{"compound": "(100)-oriented Ni₂MnGa surface", "space_group": "I4/mmm, tetragonal", "system": "3.7 Å slab", "method": "MS0", "workfunction [eV]": 4.26}
{"compound": "Ti2Sn", "space_group": "P63/mmc", "method": "PET-OMAD-S (machine-learned potential)", "enthalpy of formation [eV/atom]": -0.41}
{"compound": "(100)-oriented Fe₅Co₄Ge surface", "space_group": "C2/m, monoclinic", "system": "17.2 Å slab", "method": "PBEsol", "net spin moment [Bohr magnetons per atom]": 1.86}
{"compound": "LaBiO₃", "space_group": "P2₁/c, monoclinic", "system": "neutral oxygen self-interstitial (Oᵢ), 40-atom supercell, elemental reference states", "method": "r2SCAN", "formation energy [eV]": 0.40}
{"compound": "LaRhPd₂Al₄", "space_group": "R3̄m, rhombohedral", "system": "neutral lanthanum-site vacancy (VLa), 32-atom supercell, elemental reference states", "method": "PBEsol", "formation energy [eV]": 3.42}
{"compound": "Y₄Ag₂InGa", "space_group": "R3̄m, rhombohedral", "method": "r2SCAN", "enthalpy of formation [eV/atom]": -0.53}
{"compound": "TaMnIr2", "space_group": "P4/mmm", "system": "Hf substituting for Ta, 1 in 8", "method": "r2SCAN", "density of states N(E) averaged over approximately E_F ± 0.4 eV [states/eV per atom]": 0.702, "spin polarization near E_F [%]": -20.89, "total magnetization of the cell [μB]": 20.33, "largest local spin magnetic moment μ_spin [μB]": 3.073}
{"compound": "WAl₄", "space_group": "P1, triclinic", "system": "bismuth replacing tungsten (BiW) (11-fold site), 1-in-6 replacement", "method": "HSE06", "density of states N(E) averaged over approximately E_F ± 0.4 eV [states/eV per atom]": 0.239}
{"compound": "Ca₂Pd₃Sb", "space_group": "P6₃/mmc, hexagonal", "method": "PET-OMat-S (machine-learned potential)", "remark": "without LO-TO splitting", "highest-frequency Γ mode without LO–TO splitting [cm⁻¹]": 209}
{"compound": "YScPd₂", "space_group": "Fm3̄m, cubic", "method": "HISS", "density of states N(E) averaged over approximately E_F ± 0.4 eV [states/eV per atom]": 0.488}
{"compound": "Ga₅P₃Sb₂", "space_group": "Imm2, orthorhombic", "method": "r2SCAN+SOC", "calculated maximum gap around the Fermi energy [eV]": 0.572, "calculated energy separation between the highest filled and lowest empty states [eV]": 0.572}
{"compound": "Cr₄CoIr₃C₂", "space_group": "Cm, monoclinic", "method": "PBEsol", "mean bond length at the Ir site for 12-fold coordination [Å]": 2.674, "mean bond length at the Co site for 12-fold coordination [Å]": 2.661}
{"compound": "BaPtAuBi2", "space_group": "P21/m", "method": "r2SCAN", "V/N [Å³ per atom]": 27.6}
{"compound": "(001)-oriented orthorhombic perovskite ScVO₃ surface", "system": "7.5 Å slab", "method": "r2SCAN+rVV10", "ionization potential [eV]": 4.17}
{"compound": "InAl₇P₂As₆", "space_group": "Pm, monoclinic", "system": "gallium replacing aluminum (GaAl) (site 6 of 7), 1-in-14 replacement", "method": "PBEsol", "energy of substitution [eV]": 0.27}
{"compound": "(001)-oriented YZn₂Sn₂ surface", "space_group": "Cmcm, orthorhombic", "system": "6.5 Å slab", "method": "r2SCAN", "workfunction [eV]": 4.18}
{"compound": "Ca₂Pd₂Si", "space_group": "Fdd2, orthorhombic", "system": "neutral silicon-site vacancy (VSi), 30-atom supercell, elemental reference states", "method": "HSE06", "remark": "doubtful: it includes the strain energy of another functional's geometry", "formation energy [eV]": 2.44}
{"compound": "Ca₂AgCu₄As₃", "space_group": "P4̄m2, tetragonal", "method": "SevenNet-0 (machine-learned potential)", "V/N [Å³ per atom]": 18.0}
{"compound": "Pt₃ZnPb₂", "space_group": "Cmcm, orthorhombic", "method": "BLYP", "remark": "doubtful: it includes the strain energy of another functional's geometry", "enthalpy of formation [eV/atom]": -0.28}
{"compound": "Ca2HgI4", "space_group": "R-3m", "system": "sheet, 1 layer", "method": "HSE06", "EA [eV]": 2.44}
{"compound": "(112̄0)-oriented Na₂CdSTe surface", "space_group": "P3m1, trigonal", "system": "11.4 Å slab", "method": "r2SCAN+SOC", "remark": "doubtful: it includes the strain energy of another functional's geometry", "γ_surf [J/m^2]": 0.39}
{"compound": "(100)-oriented Hf₂N₂Se surface", "space_group": "Immm, orthorhombic", "system": "7.1 Å slab", "method": "MS2", "remark": "doubtful: it includes the strain energy of another functional's geometry", "γ_surf [J/m^2]": 1.55}
{"compound": "In₆P₂AsSb₃", "space_group": "Pmm2, orthorhombic", "system": "lead replacing indium (PbIn) (site 6 of 6), 1-in-12 replacement", "method": "PBEsol", "calculated energy separation between the highest filled and lowest empty states [eV]": 0.000}
{"compound": "(110)-oriented TaMn₂Si surface", "space_group": "Fm3̄m, cubic", "system": "4.1 Å slab", "method": "PBEsol+SOC", "net spin moment [Bohr magnetons per atom]": 0.69}
{"compound": "V6WO12", "space_group": "R-3", "method": "PBEsol", "elastic modulus C13 [GPa]": 165.4, "elastic modulus C33 [GPa]": 362.3, "elastic modulus C44 [GPa]": 100.1, "largest local spin magnetic moment μ_spin [μB]": 1.525, "Voigt-Reuss-Hill Poisson ratio ν_VRH": 0.347, "longitudinal wave velocity of the polycrystalline aggregate [km s⁻¹]": 7.371}
{"compound": "YSiO", "space_group": "R3̄m, rhombohedral", "system": "neutral silicon-site vacancy (VSi), 24-atom supercell, elemental reference states", "method": "LDA", "remark": "doubtful: it includes the strain energy of another functional's geometry", "formation energy [eV]": 2.18}
{"compound": "Sc₄CSb₂", "space_group": "I4/mmm, tetragonal", "system": "neutral scandium-site vacancy (VSc) (14-fold site), 35-site supercell", "method": "PBEsol", "density of states N(E) averaged over approximately E_F ± 0.4 eV [states/eV per atom]": 0.656}
{"compound": "CoAg₃Ti₂Al₂", "space_group": "C222, orthorhombic", "method": "PBEsol+DMFT", "largest long-lived d-shell local moment in the paramagnetic state [μB]": 0.410, "maximum short-time (τ = 0) d-shell moment [μB]": 1.701, "ratio of the quasiparticle effective mass to the band mass": 1.395}
{"compound": "Cd₂Sn₄SeS₅", "space_group": "Amm2, orthorhombic", "method": "r2SCAN+rVV10", "mean bond length at the Se site for 6-fold coordination [Å]": 2.909}
{"compound": "Pd2Ni6N", "system": "(111) film, about 8 Å thick (on the ordered crystal's own axes), with Cu for the outermost Ni", "method": "r2SCAN", "density of states N(E) averaged over approximately E_F ± 0.2 eV [states/eV per atom]": 0.695, "spin polarization near E_F [%]": -43.06, "largest local spin magnetic moment μ_spin [μB]": 0.572}
{"compound": "(110)-oriented VIrCoAl surface", "space_group": "F4̄3m, cubic", "system": "6.2 Å slab", "method": "PBEsol", "⟨d_NN⟩ [Å]": 2.457, "z_max − z_min of the slab's atomic positions [Å]": 4.525, "shortest interatomic distance d_min [Å]": 2.365}
{"compound": "(100)-oriented Mg₂IrSi₂ surface", "space_group": "P4/mbm, tetragonal", "system": "9.3 Å slab", "method": "MACE-MPA-0 (machine-learned potential)", "γ_surf [J/m^2]": 1.20}